DFT results

Formula & Space group & System & Method & Conduction band minimum below the vacuum level [eV] & experiment \\
\hline
γ-GaSe & R3m, #160 & two-dimensional crystal, 1 ML & PBE+D3 & 3.7 & GaSe (phase not stated): electron affinity 3.35 eV \\